Computed values

Q: What does PET-OMAD-S (machine-learned potential) give for tetragonal SrCa2La (space group P4/mmm)?
A: The shear modulus (Hill average) is 13.84 GPa, the Young's modulus (Hill average) is 33.08 GPa and the energy of mixing from SrCa and CaLa in the Pm-3m structure is 46.90 meV/atom.

Q: What does PBE give for TiSiC2 (space group P63mc)?
A: The shear modulus (Hill average) is 75.20 GPa, the Young's modulus (Hill average) is 197.8 GPa, the elastic constant C11 is 331.2 GPa, the elastic constant C12 is 108.6 GPa and the elastic constant C13 is 93.59 GPa.

Task: estimate the PET-MAD-S 1.6 (machine-learned potential) result for HfTaNbC3 (space group Imm2).
Answer: shear modulus (Hill average) 168.0 GPa and Young's modulus (Hill average) 413.9 GPa

Task: estimate the PBEsol result for orthorhombic Hf2SiGeO8 (space group Cmmm).
Answer: shear modulus (Hill average) 126.0 GPa, Young's modulus (Hill average) 322.4 GPa, highest zone-centre vibration of the computed cell 826.7 cm⁻¹, Poisson's ratio (Hill average) 0.279, longitudinal speed of sound in a polycrystal 7.298 km/s and transverse speed of sound in a polycrystal 4.041 km/s

Task: estimate the SevenNet-l3i5 (machine-learned potential) result for monoclinic Mg2ZnAl2Si3N8 (space group Pm).
Answer: shear modulus (Hill average) 95.21 GPa, Young's modulus (Hill average) 241.8 GPa, highest zone-centre vibration of the computed cell 959.1 cm⁻¹ and energy of mixing from Zn3Al2Si3N8 and Mg3Al2Si3N8 in the Pm structure 0.161 meV/atom

Q: What does MACE-MPA-0 (machine-learned potential) give for monoclinic Sr4CuCoN4 (space group C2/m)?
A: The shear modulus (Hill average) is 29.39 GPa, the Young's modulus (Hill average) is 76.17 GPa, the Poisson's ratio (Hill average) is 0.296, the longitudinal speed of sound in a polycrystal is 4.583 km/s, the transverse speed of sound in a polycrystal is 2.468 km/s and the elastic Debye temperature is 311.8 K.

Q: What does PET-OMat-S (machine-learned potential) give for GaBAl6P8 (space group P1)?
A: The shear modulus (Hill average) is 53.13 GPa, the Young's modulus (Hill average) is 132.2 GPa, the highest zone-centre vibration of the computed cell is 592.7 cm⁻¹, the energy of mixing from GaAl3P4 and BAl3P4 in the Cc structure is 4.448 meV/atom, the Poisson's ratio (Hill average) is 0.245 and the Vickers hardness (empirical estimate) is 8.022 GPa.

Q: What does PET-OMAD-S (machine-learned potential) give for Ba4Zn2Bi3Sb (space group Cm)?
A: The shear modulus (Hill average) is 15.06 GPa, the Young's modulus (Hill average) is 38.57 GPa, the highest zone-centre vibration of the computed cell is 157.2 cm⁻¹ and the energy of mixing from Ba2ZnBi2 and Ba2ZnSb2 in the Ibam structure is 0.851 meV/atom.

Task: estimate the SevenNet-l3i5 (machine-learned potential) result for Li4Ge4Ta3NbO20 (space group Pm).
Answer: shear modulus (Hill average) 46.58 GPa, Young's modulus (Hill average) 120.8 GPa, highest zone-centre vibration of the computed cell 914.7 cm⁻¹ and energy of mixing from LiGeNbO5 and LiGeTaO5 in the Pnma structure 0.613 meV/atom

Q: What does MACE-MPA-0+D3(BJ) (machine-learned potential) give for trigonal ordered In0.5Ga0.5Se (space group P-3m1)?
A: The shear modulus (Hill average) is 18.38 GPa, the Young's modulus (Hill average) is 46.68 GPa, the elastic constant C11 is 77.08 GPa, the elastic constant C12 is 27.33 GPa, the elastic constant C13 is 12.62 GPa and the elastic constant C33 is 54.12 GPa.

Task: estimate the LAK result for rock-salt indium nitride.
Answer: shear modulus (Hill average) 96.97 GPa, Young's modulus (Hill average) 243.5 GPa, elastic constant C11 248.9 GPa, elastic constant C12 124.5 GPa, elastic constant C44 130.6 GPa and Poisson's ratio (Hill average) 0.255

Task: estimate the MACE-MPA-0 (machine-learned potential) result for rhombohedral LaScAlGaO6 (space group R3).
Answer: shear modulus (Hill average) 84.64 GPa, Young's modulus (Hill average) 217.7 GPa, elastic constant C11 316.2 GPa, elastic constant C12 136.8 GPa, elastic constant C13 90.80 GPa and elastic constant C33 271.0 GPa

Q: What does PBEsol give for In4NP2As (space group R3m)?
A: The shear modulus (Hill average) is 29.59 GPa, the Young's modulus (Hill average) is 77.93 GPa, the elastic constant C11 is 112.9 GPa, the elastic constant C12 is 47.93 GPa, the elastic constant C13 is 44.85 GPa and the elastic constant C33 is 138.7 GPa.

Task: estimate the r2SCAN result for cubic ordered Al0.25Ga0.75N (space group P-43m).
Answer: shear modulus (Hill average) 115.5 GPa, Young's modulus (Hill average) 290.6 GPa, energy of mixing from GaN and AlN in the F-43m structure 1.075 meV/atom, Poisson's ratio (Hill average) 0.259, Vickers hardness (empirical estimate) 17.43 GPa and longitudinal speed of sound in a polycrystal 8.083 km/s

Q: What does PET-OMat-S (machine-learned potential) give for monoclinic In2Ga3As4Sb (space group Cm)?
A: The shear modulus (Hill average) is 29.46 GPa, the Young's modulus (Hill average) is 74.08 GPa, the Poisson's ratio (Hill average) is 0.258, the Vickers hardness (empirical estimate) is 4.448 GPa, the longitudinal speed of sound in a polycrystal is 4.149 km/s and the transverse speed of sound in a polycrystal is 2.371 km/s.

Q: What does MACE-MPA-0 (machine-learned potential) give for cubic Ca6SiCO2 (space group Fm-3m)?
A: The shear modulus (Hill average) is 40.62 GPa, the Young's modulus (Hill average) is 100.0 GPa, the highest zone-centre vibration of the computed cell is 368.0 cm⁻¹, the Poisson's ratio (Hill average) is 0.231, the longitudinal speed of sound in a polycrystal is 6.766 km/s and the transverse speed of sound in a polycrystal is 4.002 km/s.

Q: What does PBE give for trigonal AuYSe2 (space group P3m1) (remark: doubtful)?
A: The shear modulus (Hill average) is 9.82 GPa, the Young's modulus (Hill average) is 26.67 GPa, the elastic constant C11 is 61.38 GPa, the elastic constant C12 is 46.47 GPa, the elastic constant C13 is 24.69 GPa and the elastic constant C33 is 24.86 GPa.

Q: What does PET-OMat-S (machine-learned potential) give for cubic ordered Al0.25Ga0.75As (space group Pm-3m)?
A: The shear modulus (Hill average) is 26.66 GPa, the Young's modulus (Hill average) is 70.74 GPa, the energy of mixing from AlAs and GaAs in the Fm-3m structure is 3.403 meV/atom, the Poisson's ratio (Hill average) is 0.326, the longitudinal speed of sound in a polycrystal is 4.237 km/s and the transverse speed of sound in a polycrystal is 2.151 km/s.

Task: estimate the SevenNet-l3i5 (machine-learned potential) result for LiBeIrCu (space group F-43m).
Answer: shear modulus (Hill average) 57.27 GPa, Young's modulus (Hill average) 156.4 GPa, elastic constant C11 234.7 GPa, elastic constant C12 172.7 GPa, elastic constant C44 86.31 GPa and Poisson's ratio (Hill average) 0.365

Task: estimate the PET-OMat-S (machine-learned potential) result for rhombohedral La4Mn3Co5Ge4 (space group R3m).
Answer: shear modulus (Hill average) 32.32 GPa, Young's modulus (Hill average) 84.94 GPa, highest zone-centre vibration of the computed cell 291.6 cm⁻¹ and energy of mixing from LaCo2Ge and LaMn2Ge in the R-3m structure -20.63 meV/atom

Task: estimate the PET-MAD-S 1.6+D3(BJ) (machine-learned potential) result for monoclinic Sb6SSe4Te4 (space group Cm).
Answer: shear modulus (Hill average) 18.43 GPa, Young's modulus (Hill average) 45.92 GPa and Poisson's ratio (Hill average) 0.246

Q: What does PET-OMat-S (machine-learned potential) give for monoclinic Li4Ga4Al2SnGe (space group Cm)?
A: The shear modulus (Hill average) is 18.70 GPa, the Young's modulus (Hill average) is 49.16 GPa, the highest zone-centre vibration of the computed cell is 304.8 cm⁻¹, the energy of mixing from Li2Ga2AlGe and Li2Ga2AlSn in the P1 structure is 3.954 meV/atom, the Poisson's ratio (Hill average) is 0.315 and the longitudinal speed of sound in a polycrystal is 4.126 km/s.

Q: What does EAM (force field) give for monoclinic Pd3Ni5 (space group Pm)?
A: The shear modulus (Hill average) is 49.00 GPa, the Young's modulus (Hill average) is 131.8 GPa and the Poisson's ratio (Hill average) is 0.344.

Q: What does PBE give for tetragonal PbSn4Se5 (space group I4/mmm)?
A: The shear modulus (Hill average) is 28.14 GPa, the Young's modulus (Hill average) is 70.64 GPa, the elastic constant C11 is 84.22 GPa, the elastic constant C12 is 48.44 GPa, the elastic constant C13 is 11.56 GPa and the elastic constant C33 is 121.1 GPa.